DFT results

Formula	System	Functional	Remark	Result
N_O with added H near the a-HfO$_{2}$/a-InGa$_{3}$Zn$_{2}$O$_{8}$ interface	0.6 Å deep in a-InGa$_{3}$Zn$_{2}$O$_{8}$, measured from interface 1	HSE06	one site in one model; includes a wider rearrangement of the stack; an unsure charge correction; the passivant doesn't stay bonded at the defect; not checked against measurements	binding energy with respect to atomic H (positive = exothermic binding), q = +5 → +5 3.55 eV; hydrogen binding energy (positive when bound, relative to the free atom) for E$_{F}$ at the top of the valence band of amorphous InGa$_{3}$Zn$_{2}$O$_{8}$ 5.48 eV; energy required to remove the H atom to a free atom, with the Fermi level at midgap of amorphous InGa$_{3}$Zn$_{2}$O$_{8}$ 4.05 eV
near-interface H-decorated P_Si defect in the polar-face SiO$_{2}$/4H-SiC stack	distance from interface 1 3.2 Å, within 4H-SiC, (0001) Si-face in contact with SiO$_{2}$	r2SCAN	one site in one model; not checked against measurements	binding energy with respect to atomic H (positive = exothermic binding), q = +1 → +1 0.23 eV; binding energy with respect to atomic H (positive = exothermic binding), q = 0 → 0 2.06 eV; E$_{b}$ vs. free H atom (E$_{F}$ = E$_{v}$ + E$_{g}$/2 in 4H-SiC, > 0 if bound) 0.44 eV; H binding energy relative to the gas-phase atom (positive when bound, electron chemical potential at the 4H-SiC CBM) 1.74 eV
O-vacancy–H complex near the SiO$_{2}$/Si$_{0.75}$Ge$_{0.25}$(110) interface (Si$_{0.75}$Ge$_{0.25}$ strained to Si)	0.3 Å deep in a-SiO$_{2}$, measured from interface 1	r2SCAN	one site in one model; includes a wider rearrangement of the stack; not checked against measurements	binding energy with respect to atomic H (positive = exothermic binding), q = -1 → -1 3.27 eV
C_O with added H near the a-SiO$_{2}$/a-InGaZnO$_{4}$ interface	2.5 Å deep in a-InGaZnO$_{4}$, measured from interface 2	r2SCAN	one site in one model; includes a wider rearrangement of the stack; an unsure charge correction; the passivant doesn't stay bonded at the defect; not checked against measurements	hydrogen binding energy (positive when bound, relative to the free atom) for E$_{F}$ at the top of the valence band of amorphous InGaZnO$_{4}$ 5.16 eV; energy required to remove the H atom to a free atom, with the Fermi level at midgap of amorphous InGaZnO$_{4}$ 4.41 eV
Si dangling bond (backed by three N) after H addition, near the interface of Si$_{3}$N$_{4}$ on the polar faces of GaN	interface 2 between GaN (N face, (000-1)) and amorphous Si$_{3}$N$_{4}$, 5.1 Å into the Si$_{3}$N$_{4}$	HISS	one site in one model; a lower structure may be missing; a form with H as a separate proton is probably lower; not checked against measurements	binding energy with respect to atomic H (positive = exothermic binding), q = 0 → 0 4.10 eV; E$_{bind}$(H) (relative to the isolated atom, ε$_{F}$ at the VBM of GaN, positive if exothermic) 2.17 eV
near-interface V_O–H defect in the m-HfO$_{2}$(001)/a-SiO$_{2}$ stack	0.6 Å deep in a-SiO$_{2}$, measured from interface 1	HSE06	one site in one model; the passivant doesn't stay bonded at the defect; not checked against measurements	binding energy with respect to atomic H (positive = exothermic binding), q = +2 → +2 0.48 eV
C on O's site with added H near the interface of amorphous Al2O3 on amorphous InGaZnO4	1.2 Å into the amorphous InGaZnO4 from interface 1	HSE06	one site in one model; includes a wider rearrangement of the stack; its depth differs with its charge; not checked against measurements	binding energy with respect to atomic H (positive = exothermic binding), q = 0 → 0 1.65 eV
H-decorated V_N near the interface between SiO$_{2}$ and the polar GaN surfaces	1.3 Å deep in GaN, interface 1, Ga-face (0001) GaN/SiO$_{2}$	r2SCAN	one site in one model; the defect moves or rebonds away from this site; includes a wider rearrangement of the stack; an unsure charge correction; its depth differs with its charge; not checked against measurements	binding energy with respect to atomic H (positive = exothermic binding), q = +2 → +2 3.00 eV; H binding energy E$_{b}$ (free-atom reference, positive if bound, E$_{F}$ at GaN midgap) 2.08 eV
a Si vacancy with added H near the interface of HfO2 on Si(001)	3.1 Å into the Si from interface 1, the upper (001) face of Si against HfO2	HISS	one site in one model; includes a wider rearrangement of the stack; its rebonding leaves an atom further out short of a bond; the passivant doesn't stay bonded at the defect; its depth differs with its charge; not checked against measurements	dissociation energy to release a free H atom with the Fermi level at the VBM of Si (positive if bound) 3.63 eV; dissociation energy to release a free H atom with the Fermi level at midgap of Si (positive if bound) 2.92 eV
V_N with H added near the fully strained Al$_{0.25}$Ga$_{0.75}$N/GaN(0001) interface	1.0 Å into the Al0.25Ga0.75N from interface 1, the Ga face, (0001), of GaN against Al0.25Ga0.75N	HSE06	one site in one model; the passivant doesn't stay bonded at the defect; its depth differs with its charge; not checked against measurements	binding energy with respect to atomic H (positive = exothermic binding), q = +3 → +3 1.76 eV
P occupying a lattice site of Si with additional H near the interface between a film of SiO$_{2}$ and its Si(001) substrate	in the silicon, 2.7 Å away from interface 1	HISS	one site in one model; includes a wider rearrangement of the stack; its depth differs with its charge; not checked against measurements	binding energy with respect to atomic H (positive = exothermic binding), q = +1 → +1 0.95 eV
near-interface V_O–H defect in the o-Hf$_{0.5}$Zr$_{0.5}$O$_{2}$(100)/a-SiO$_{2}$ stack	5.7 Å deep in a-SiO$_{2}$, measured from interface 1	HSE06	one site in one model; includes a wider rearrangement of the stack; not checked against measurements	binding energy with respect to atomic H (positive = exothermic binding), q = +1 → +1 3.02 eV; binding energy (positive if bound) relative to a free H atom (Fermi level at mid-gap of orthorhombic Hf0.5Zr0.5O2) 2.42 eV
a C dangling bond (backed by three C) with added H near the interface of SiO2 on diamond(111)	0.9 Å into the diamond from interface 2	HISS	one site in one model; a lower structure may be missing; not checked against measurements	binding energy with respect to atomic H (positive = exothermic binding), q = 0 → 0 4.53 eV; binding energy (positive if bound) relative to a free H atom (Fermi level at the VBM of diamond) 4.40 eV; binding energy (positive if bound) relative to a free H atom (Fermi level at mid-gap of diamond) 4.53 eV; binding energy (positive if bound) relative to a free H atom (Fermi level at the CBM of diamond) 2.25 eV
C on Ga's site with added H near the interface of Al2O3 on GaN(0001)	5.9 Å deep in GaN, interface 1, Ga-face (0001) GaN/Al$_{2}$O$_{3}$	r2SCAN	one site in one model; not checked against measurements	binding energy with respect to atomic H (positive = exothermic binding), q = 0 → 0 3.44 eV; binding energy with respect to free atomic hydrogen for a Fermi level at the GaN conduction-band edge (positive means favourable) 3.25 eV
an O vacancy with added H near the interface of amorphous HfO2 on amorphous Al2O3	0.1 Å into the amorphous Al2O3 from interface 1	r2SCAN	one site in one model; the defect moves or rebonds away from this site; a lower structure may be missing; the passivant doesn't stay bonded at the defect; its depth differs with its charge; not checked against measurements	hydrogen binding energy (positive when bound, relative to the free atom) for E$_{F}$ at the top of the valence band of amorphous HfO$_{2}$ 4.48 eV; energy required to remove the H atom to a free atom, with the Fermi level at midgap of amorphous HfO$_{2}$ 2.26 eV
O vacancy with added H near the interface of amorphous Al$_{2}$O$_{3}$ on β-Ga$_{2}$O$_{3}$(-201)	6.0 Å deep, β-Ga$_{2}$O$_{3}$ side of interface 1	HSE06	one site in one model; not checked against measurements	binding energy with respect to atomic H (positive = exothermic binding), q = +1 → +1 3.49 eV; binding energy (positive if bound) relative to a free H atom (Fermi level at the CBM of β-Ga2O3) 2.14 eV
an O vacancy with added H near the interface of amorphous ZrO2 on amorphous Al2O3	0.9 Å into the amorphous Al2O3 from interface 1	HSE06	one site in one model; includes a wider rearrangement of the stack; not checked against measurements	binding energy with respect to atomic H (positive = exothermic binding), q = 0 → 0 2.58 eV; energy gain on capture of a free H atom (positive if bound), Fermi level at the a-ZrO$_{2}$ conduction band minimum 2.58 eV
O on N's site with added H near the interface of Si3N4 on the polar faces of Al0.25Ga0.75N	4.1 Å inside Al$_{0.25}$Ga$_{0.75}$N from interface 1, where its (0001) metal face meets Si$_{3}$N$_{4}$	HISS	one site in one model; the passivant doesn't stay bonded at the defect; not checked against measurements	binding energy with respect to atomic H (positive = exothermic binding), q = 0 → 0 2.46 eV; binding energy with respect to free atomic hydrogen for a Fermi level at the Al$_{0.25}$Ga$_{0.75}$N conduction-band edge (positive means favourable) 2.19 eV